Calculated properties

[r2SCAN] monoclinic Zr3Rh6Fe2Co (#12) (remark: not the ground state; doubtful; without LO-TO splitting): highest-frequency Γ mode without LO–TO splitting = 247 cm-1
[PET-OMAD-S (machine-learned potential)] RbTlSe (R3m) (remark: without LO-TO splitting): highest-frequency Γ mode without LO–TO splitting = 125 cm-1
[PBEsol] hexagonal Ru3Pd3Ge2Si (#174) (remark: without LO-TO splitting): highest-frequency Γ mode without LO–TO splitting = 364 cm-1
[PET-OMat-S (machine-learned potential)] monoclinic ZrVC (#11) (remark: without LO-TO splitting): highest-frequency Γ mode without LO–TO splitting = 647 cm-1
[HISS] hexagonal CuYGe (#186) (remark: without LO-TO splitting): highest-frequency Γ mode without LO–TO splitting = 235 cm-1
[rVV10] cubic TiIr2Al (#225) (remark: without LO-TO splitting): highest-frequency Γ mode without LO–TO splitting = 293 cm-1
[MACE-MPA-0 (machine-learned potential)] trigonal CGe2Si5 (#156), [11-20]–[1-100] shear strain: +0.75% (remark: without LO-TO splitting): highest-frequency Γ mode without LO–TO splitting = 473 cm-1
[PET-OMAD-S (machine-learned potential)] orthorhombic HfReB2 (#38) (remark: without LO-TO splitting): highest-frequency Γ mode without LO–TO splitting = 679 cm-1
[SevenNet-0 (machine-learned potential)] tetragonal Mn3FeAl4 (#123), -1.5% equibiaxial strain in (110) (remark: without LO-TO splitting): highest-frequency Γ mode without LO–TO splitting = 344 cm-1
[PBEsol] CdCuOS (P4/nmm) (remark: without LO-TO splitting): highest-frequency Γ mode without LO–TO splitting = 577 cm-1
[rVV10] hexagonal krypton (Kr) (#194), external pressure of 2 GPa (remark: without LO-TO splitting): highest-frequency Γ mode without LO–TO splitting = 101 cm-1
[PET-OMat-S (machine-learned potential)] rhombohedral V3Mo2 (#166), -2.25% [0001] uniaxial strain (remark: without LO-TO splitting): highest-frequency Γ mode without LO–TO splitting = 262 cm-1